Q: What does r2SCAN+rVV10 give for the reaction B-C + H2 → B-H + H-C of one molecule with one B-C bond in SiBCN glass (H atomic fraction 8%, model stoichiometry Si<sub>28</sub>B<sub>24</sub>N<sub>54</sub>C<sub>8</sub>H<sub>10</sub>) (at one 1.61 Å bond picked as typical, with the attacked B bonded to 2 N and 1 C, and the leaving C to 1 B and 3 Si at angles of 102°, 110° and 132° to the bond, with the molecule beside it, before it reacts) (remark: the glass is a bond-switching model)?
A: The distance between the attacked B and the leaving C is 1.61 Å, the r(B_attacked–H_mol) for the molecule's attacking atom is 3.99 Å, the distance between the molecule's attacking and transferred hydrogen atoms is 0.75 Å and the d(C_leaving–H_transferred) is 4.33 Å.